ordered K0.2Na0.8Br (R-3m), on the lattice of KNa4Cl5 / r²SCAN / lowest optical phonon frequency at Γ (imaginary shown as negative) 55.71 1/cm